DFT-PBEsol gives Mg3Zn3SnO8 (space group C2/m) (on the lattice of Mg3Zn3GeO8) (remark: without LO-TO splitting) a highest-frequency Γ mode without LO–TO splitting of 607 cm^-1. DFT-r2SCAN gives trigonal HfTiO (space group P3m1) (on the lattice of HfZrO) (remark: without LO-TO splitting) a highest-frequency Γ mode without LO–TO splitting of 340 cm^-1. rVV10 gives monoclinic HgSbP (space group Cm) (+0.8% uniaxial strain along [010]) (remark: without LO-TO splitting) a highest-frequency Γ mode without LO–TO splitting of 323 cm^-1. rVV10 predicts that monoclinic ordered In0.25Al0.25Ga0.5Te0.25Se0.75 (space group Cm) (-0.8% biaxial strain in the (100) plane) (remark: without LO-TO splitting) has a highest-frequency Γ mode without LO–TO splitting of 354 cm^-1. PET-OMat-S (machine-learned potential) predicts that MAX-phase Ti2GeC (remark: without LO-TO splitting) has a highest-frequency Γ mode without LO–TO splitting of 630 cm^-1. DFT-HSE06 gives orthorhombic Li5AgCu4 (space group Cmmm) (-2.25% uniaxial strain along [100]) (remark: without LO-TO splitting) a highest-frequency Γ mode without LO–TO splitting of 433 cm^-1. DFT-PBEsol predicts that hexagonal Zr6HfAl (space group P-6m2) (remark: without LO-TO splitting) has a highest-frequency Γ mode without LO–TO splitting of 240 cm^-1. r2SCAN+D3(BJ)-ATM predicts that trigonal KNaSbH (space group P3m1) (remark: without LO-TO splitting) has a highest-frequency Γ mode without LO–TO splitting of 1700 cm^-1.